When Na impurity in tungsten mononitride in Pm-3m, no. 221 (rich limits set by the pure elements or spontaneous vacancies, ignoring other compounds) is calculated with optB86b-vdW on r2SCAN geometries (remark: not checked against measurements), the equilibrium activation energy for diffusion by the interstitial mechanism, relative to its most stable site (W-rich limit) is 6.71 eV and the equilibrium activation energy for diffusion by the interstitial mechanism, relative to its most stable site (N-rich limit) is 6.71 eV.